Computed values

CdLiPaS4 (Imma)
functional: r²SCAN
effective mass of electrons: 7.90 m0

Mg23RhY6 (Fm-3m)
functional: r²SCAN
interband contribution to ε2 at 0.5 eV: 114
interband contribution to ε2 at 0.75 eV: 77
interband contribution to ε2 at 1 eV: 53
interband contribution to ε2 at 1.25 eV: 46
interband contribution to ε2 at 1.5 eV: 25
interband contribution to ε2 at 2 eV: 19

MgPt2Sn3Sr2 (Cm)
functional: r²SCAN
DOS(EF) (with SOC): 0.37 per eV per atom

MgIr4 (I4/m)
functional: r²SCAN
ρλ along the worst axis: 20.0 ×10⁻¹⁶ Ω m²